DFT results

With r²SCAN+rVV10 on rescaled rev-vdW-DF2 geometries, we obtain for W substituting for one Al atom at a depth of 4.0 Å in Al-terminated Al$_{3}$Ta(110) (remark: the same calculation in rev-vdW-DF2 missed its lab check on pure metals) a substitution energy (W taken from solid W, Al returned to solid Al) of 1.79 eV.